Computed values

ωB97M-V/SMD//B3LYP-D4 predicts that the third intermediate in the aqueous oxidation of the Si-Si bond of SiH(SiH3)F-SiH3 (a cluster model of silicon) by HO2⁻ (3 further explicit waters, etchant at 1 mol/L, multistep oxidation; at this point: adduct) has a Wiberg bond order (WBO) of the silicon–silicon bond to the leaving group of 0.92, an intrinsic atomic orbital partial charge on the central silicon atom of 0.78 e, a leaving Si atom charge (IAO) of 0.32 e and a Si-O Wiberg bond order (new bond) of 0.44.
r²SCAN+rVV10 predicts that ZrCl4 adsorbed on bare α-MoO3(010) (coverage 0.77 per nm², intact) has a surface preparation energy (distortion to the adsorption geometry) of 0.07 eV, an E_def(adsorbate) of 0.18 eV, an interaction energy between the distorted adsorbate and distorted surface of -0.87 eV, a ΔEc,nl on adsorption (nonlocal dispersion term) of -0.38 eV, a ZPE change on adsorption of 0.02 eV and a maximum harmonic frequency of the adsorbate of 405 cm-1.
RPBE on rescaled r²SCAN geometries gives a freestanding 0.61 nm (110) film of AlNi (space group Pm-3m) (3 atomic layers, with 8.6 F atoms/nm² adsorbed in an ordered layer on the top face, 300 K, current along [001]) (remark: not checked against measurements) a ballistic-limit G/W (chemical potential shift Δμ = -0.2 eV) of 5.89 G₀/nm, a ballistic-limit G/W (chemical potential shift Δμ = -0.1 eV) of 5.72 G₀/nm, a ballistic-limit G/W (chemical potential shift Δμ = +0.1 eV) of 7.08 G₀/nm and a ballistic-limit G/W (chemical potential shift Δμ = +0.2 eV) of 6.68 G₀/nm.
ωB97M-V//ωB97X-D3(BJ) gives the gas-phase dissociation Rh(iPr-amd)(CO)2 → Rh(iPr-amd)(CO) + CO (iPr-amd: N,N'-diisopropylacetamidinato) (remark: not checked against measurements) a BDE(0 K) of 2.04 eV.
ωB97M-V/SMD//B3LYP-D4 with 12 explicit outer waters plus a DLPNO-CCSD(T) correction found without them predicts that the aqueous equilibrium [As(OH)3] + C6H6O2 ⇌ [As(C6H4O2)(OH)] + 2 H2O (ligand, in any protonation state: catecholate) (remark: not checked against measurements, and ωB97M-V/SMD's mean absolute error on binding constants is 1.8 log units; a structure keeps a stray imaginary mode) has a log10 equilibrium constant (25 °C) of 0.1.
HSE06 predicts that N on O's site in amorphous InGaZnO4 (cooled at 3 K/ps) (at an O site originally bonded to Zn at 1.98 Å, In at 2.15 Å, In at 2.17 Å, In at 2.19 Å) (remark: a learned potential made the glass; not checked against measurements, and a related check on crystals missed; one site in one model) has a reaction energy for filling the oxygen vacancy with ½N2 (charge state 0 → -1, Fermi level at the CBM, negative if favorable) of 0.31 eV and a reaction energy for filling the oxygen vacancy with ½N2 (charge state +2 → -1, Fermi level at the CBM, negative if favorable) of 0.90 eV.
r²SCAN on r²SCAN+rVV10 geometries predicts that an O atom (in C2H6GaO3; bonded to 2 O) of the adsorbed product of the step O-GaMe2* + O3 → O-GaMe(CH2-OOOH)* (earlier: GaMe3 binds at O-H and loses Me as CH4) on α-cristobalite SiO2(101) with 4.9 single silanols per nm² (coverage 0.61 per nm²) (remark: the product may have lower forms) has an atoms-in-molecules (AIM) charge on O in the ground state of -0.07 e.
ωB97X-V gives an intermediate of the gas-phase ligand exchange Ni(tmeda)Cl2 + BH3 → NiH(tmeda)Cl + BH2Cl (triplet, with both the old and the new bonds; tmeda: tetramethylethylenediamine) a r(Ni–Cl) of the scissile bond of 2.35 angstrom, a Mayer bond order of the reaction's scissile Ni–Cl bond of 0.50, a r(B–H) of the scissile bond of 1.26 angstrom, a Mayer bond order of the reaction's scissile B–H bond of 0.68, a Ni–H separation for the bond created by the reaction of 1.79 angstrom and a Mayer bond order of the Ni–H bond formed in the reaction of 0.28.
LDA gives Ca:ZrO2 in the antipolar Pbca phase, 3.12 cation% Ca, with compensating V_O on 1.56% of O sites (clamped to the polar phase's (111) plane at -1% biaxial strain, in its own lowest orientation, one quasi-random Zr31CaO63 cell) (remark: not checked against measurements) a total energy difference with respect to the Pca2_1 ferroelectric film of -14.1 meV per formula unit.
RPBE//rev-vdW-DF2 gives SiCl3N(CH3)2* on Co/Si-terminated CoSi2(110) (remark: the same calculation in rev-vdW-DF2 missed its lab check) an adsorption energy E_ads (negative = bound) of 0.38 eV and a formation energy relative to CH4(g), NH3(g), SiH4(g), HCl(g) and H2(g) of 0.19 eV.
r²SCAN+rVV10 predicts that the reaction GeH4(g) + Cl* → H* + GeH3Cl(g) (exchange with a surface group; the two bonds swap partners) at a surface Ge atom on Cl-passivated Ge(110) (1.36 nm² cell) (remark: not checked against measurements; includes the strain of a crowded layer) has an energy of adsorption before reaction, with negative values for bound states of -0.21 eV, an overall reaction energy, from separated reactants to separated products of -0.35 eV and a pre-desorption reaction energy, from separated reactants to adsorbed products of 0.82 eV.
r²SCAN-D4//PBE0-D3(BJ) predicts that the gas-phase reaction VMe4 + H2O → VMe3(OH) + CH4 (remark: not checked against measurements; the barrier from the reactants' complex may be much higher) has a Δ‡H (one step, 298 K, from separated reactants) of 12.8 kJ mol⁻¹.
r²SCAN with a full core hole gives an O atom (neighbours In at 2.04 Å (which has 5 O), In at 2.04 Å (5 O), In at 2.13 Å (6 O); 2.35 Å from the defect) at an O vacancy (charge +2; the missing O was bonded to 3 In and 1 Zn; nearest metals In at 2.3 Å, In at 2.7 Å, Zn at 2.7 Å, In at 2.8 Å and In at 3.4 Å) in amorphous indium gallium zinc oxide with an atomic ratio of In:Ga:Zn = 5:1:3 (remark: such values missed their lab check; a learned potential made the glass; includes a lasting rearrangement of the glass) an oxygen K-edge absorption threshold shift ΔE relative to the same atom in the absence of the defect of -0.38 eV and a change in oxygen K-edge X-ray absorption centroid energy from that of the same atom without the defect of 0.34 eV.
ωB97M-V/SMD//B3LYP-D4 predicts that neutral Si–N bond hydrolysis in Si(NH2)3–N(CH3)2 (SiCN cluster model) in water (3 further explicit waters, in pure water, associative path) (remark: this method missed its lab check; ωB97M-V's Si-N barriers are far below those from measured etch rates) has a gas-phase electronic component of the free-energy barrier at 25 °C of 37.4 kJ mol⁻¹, an implicit solvation contribution to the free energy barrier at 25 °C of -37.7 kJ mol⁻¹, a zero-point component ΔE_ZPE of the Gibbs activation energy at 25 °C of 8.0 kJ mol⁻¹, a ΔH_therm contribution to ΔG‡(25 °C) of -1.0 kJ mol⁻¹ and a contribution of the entropy of activation to ΔG‡ at 25 °C (−TΔS‡) of 45.8 kJ mol⁻¹.
r²SCAN+rVV10 predicts that the reaction HfCp(OMe)3 → C8H13HfO3* + H* (by C-H scission; HfCp(OMe)3 = (cyclopentadienyl)trimethoxohafnium) at a full inhibitor layer of bis(dimethylamino)dimethylsilane (bound by SiMe2(NMe2)2 → SiC6H17N2* + ½ H2; 1.9 per nm²) on clean Ru(0001) surface (1.57 nm² cell) (remark: not checked against measurements; an unconfirmed saddle) has an energy of the transition state with respect to the separated reactants of 0.27 eV, an Ea from the adsorbed state of 1.05 eV and a ΔETS, inhibited minus uninhibited surface, each at its best site of 2.75 eV.
LAK on r²SCAN geometries gives an O atom (bonded to 1 In, 1 Ga and 1 Zn; 3.16 Å from the defect) at interstitial H (charge -1; as a hydroxyl; nearest metals Ga at 2.5 Å, Ga at 2.6 Å, Zn at 2.6 Å, In at 2.8 Å and Ga at 2.8 Å) in amorphous indium gallium zinc oxide with an atomic ratio of In:Ga:Zn = 1:2:1 (remark: such values missed their lab check; a learned potential made the glass; it may ionize in a larger cell; metals trap two of the electrons, and in HSE06 such forms are almost never as stable as charge +1; the sign means little, as η is near 1) a ¹⁷O quadrupolar coupling constant C_Q of -3.91 MHz.